Computed values

compound & case & theory & remark & isotropic ⁶⁹Ga hyperfine coupling [MHz] & principal ⁶⁹Ga hyperfine value (smallest in size) [MHz] & principal ⁶⁹Ga hyperfine value (middle in size) [MHz] & principal ⁶⁹Ga hyperfine value (largest in size) [MHz] \\
\hline
amorphous In-Ga-Zn oxide (In:Ga:Zn = 2:3:1) & Ga atom (neighbours O at 1.80, 1.85, 1.90 and 1.92 Å; nearest metal Ga at 2.65 Å; 1.84 Å from the defect) at an O vacancy (charge +1; the missing O was bonded to 2 Ga and 1 Zn; nearest metals Ga at 1.8 Å, Zn at 2.1 Å, Ga at 2.2 Å, Zn at 2.8 Å and Ga at 3.2 Å) & r²SCAN & not checked against measurements; a learned potential made the glass; it may ionize in a larger cell; this method's Ga and In couplings were 30 to 70% too small in two measured radicals; the isotropic part lacks core polarization; this form is never the stable one in HSE06 & 82.5 & 78.2 & 79.2 & 90.1 \\
amorphous Ga2O3 & Ga atom (neighbours O at 1.78, 1.80, 1.84 and 1.88 Å; nearest metal Ga at 3.01 Å; 2.28 Å from the defect) at an O vacancy (charge +1; the missing O was bonded to 3 Ga; nearest metals Ga at 1.5 Å, Ga at 1.8 Å, Ga at 2.3 Å, Ga at 3.2 Å and Ga at 3.3 Å) & LAK on r2SCAN geometries & not checked against measurements; a learned potential made the glass; the isotropic part lacks core polarization; this form is never the stable one in HSE06 & -36.3 & -35.0 & -36.7 & -37.2 \\
amorphous In-Ga-O with In:Ga = 1:5 & Ga atom (neighbours O at 1.88, 1.89, 1.93 and 1.94 Å; H at 1.96 Å; nearest metal Ga at 2.93 Å; 1.96 Å from the defect) at an O vacancy holding two H (charge +1; as H2; the missing O was bonded to 3 Ga; nearest metals Ga at 2.2 Å, Ga at 2.2 Å, Ga at 2.5 Å, In at 3.5 Å and Ga at 3.7 Å) & HSE06 on r2SCAN geometries & not checked against measurements; a learned potential made the glass; it may ionize in a larger cell; this method's Ga and In couplings were 30 to 70% too small in two measured radicals; the isotropic part lacks core polarization; this form is never the stable one in HSE06 & 905 & 868 & 870 & 978 \\
amorphous Ga-Zn-O with Ga:Zn = 2:1 & Ga atom (neighbours O at 1.87, 1.88 and 1.88 Å; H at 1.66 Å; nearest metal Zn at 2.90 Å; 1.66 Å from the defect) at an O vacancy holding one H (charge 0; as H on metal; the missing O was bonded to 2 Ga and 1 Zn; nearest metals Ga at 1.7 Å, Ga at 2.1 Å, Zn at 2.2 Å, Ga at 3.1 Å and Ga at 3.3 Å) & LAK on r2SCAN geometries & not checked against measurements; a learned potential made the glass; it may ionize in a larger cell; the isotropic part lacks core polarization; this form is never the stable one in HSE06 & -58.6 & -51.2 & -61.0 & -63.8 \\